MnAlGeO₅ in Pnnm was studied in DFT-r2SCAN, where its Néel temperature T_N equals 102 K, its Weiss constant θ equals -203 K, its spin-wave bandwidth equals 31 meV and its maximum spin wave speed c_max equals 12 km s⁻¹. 10H-zinc(II) sulfide in P6₃mc was studied in DFT-r2SCAN, where its mean α_L (1300 K) equals 8.6 10⁻⁶/K. Within DD-RSH-CAM, Hᵢ in Zn₂VN₃ in Cmc2₁ is found to have a (+/0) charge transition level above the VBM of 2.23 eV and a (+/0) charge transition level below the CBM of 0.53 eV. Within r²SCAN with HSE06 band edges, Sc on Mg's site in Mg2Pt3O8 in C2/m (in equilibrium with the phases into which the crystal would decompose) is found to have an energy of formation for net charge +1 with the electron chemical potential at the VBM of -0.03 eV. SrCa₂Ga₂ in C2/m was studied in DFT-r2SCAN, where its principal component of the electric field gradient at the strontium site equals 6.22 ×10²¹ V/m², its EFG asymmetry parameter η at the Sr site equals 0.47, its absolute value of eQV_zz/h at the strontium nucleus equals 45.9 MHz, its highest zero-field quadrupole resonance frequency of the Sr nuclei equals 7.51 MHz, its principal component of the electric field gradient at the calcium site equals 3.51 ×10²¹ V/m² and its EFG asymmetry parameter η at the Ca site equals 0.38. Within r²SCAN+rVV10, trigonal GeO₂(101̄1) covered by LaBi(100) is found to have an interface dipole Δ of -0.68 eV. Sr₂CoIr in R3m was studied in r²SCAN + SOC, where its magnetocrystalline anisotropy coefficient equals 3.21 MJ/m³ and its magneto-crystalline anisotropy energy E_MCA equals 2.4 meV per magnetic atom. IrZn₄ in I4/m was studied in DFT-r2SCAN, where its principal component of the electric field gradient at the iridium site equals 11.4 ×10²¹ V/m², its EFG asymmetry parameter η at the Ir site equals 0.00, its absolute value of eQV_zz/h at the iridium nucleus equals 224 MHz and its highest zero-field quadrupole resonance frequency of the Ir nuclei equals 112 MHz.